DFT results

LiTlI4 in I-4; r2SCAN+rVV10; ΔE_f -0.66 eV/atom
InGa3(BO3)4 in P21/c, (12-2)-oriented surface; r2SCAN+rVV10; electron affinity at the semilocal level 3.62 eV; semilocal IP 8.25 eV
In2ZrN2 in P-3m1; HSE06; theoretical electronic band gap 0.00 eV
CoZn3 in P63/mmc; r2SCAN+rVV10; net magnetic moment μ 0.00 Bohr magnetons per atom
La3Al2O7 in I4/mmm; r2SCAN; net magnetic moment μ 0.00 Bohr magnetons per atom
La4NiS3 in P2/c; r2SCAN; ΔE_f -1.84 eV/atom
Zr5Al3C in P63/mcm, (21-32) surface; r2SCAN; surface formation energy 1.94 J m⁻²
BeGaAl2GeN5 in C2221; r2SCAN; theoretical density 4.51 g/cm^3; formation energy with respect to competing phases 34 meV/atom; cohesive energy 5.22 eV/atom
ZnBeS2 in I-42d, point defect P_S; the study of a defect (r2SCAN, against HSE06's band edges, with one trapped carrier's self-interaction removed); formation energy of the defect with the Fermi level at mid-gap, under growth conditions that favour it 0.77 eV
Mg4Ti3N4 in P-3m1; r2SCAN; theoretical density 3.52 g/cm^3; formation energy with respect to competing phases 55 meV/atom; cohesive energy 4.87 eV/atom; electronic DOS g(E_F) 0.35 per eV per atom
CuBe3CoO5 in P63mc, (11-23) surface, no spin; r2SCAN+U (remark: may be polar); surface formation energy 2.16 J m⁻²
Ag2Sc2ZrO6 in C2/m; r2SCAN; ΔE_f -2.73 eV/atom
CaRh5In4 in C2/m; PBEsol; cell volume per atom 16.6 Å³/atom
Na2CaPd2 in Immm; r2SCAN; net magnetic moment μ 0.00 Bohr magnetons per atom
Ca6Cu23 in Fm-3m; r2SCAN; cell volume per atom 15.4 Å³/atom
Zn9O8(OH)F in Pm; HSE06+D3; theoretical electronic band gap 2.70 eV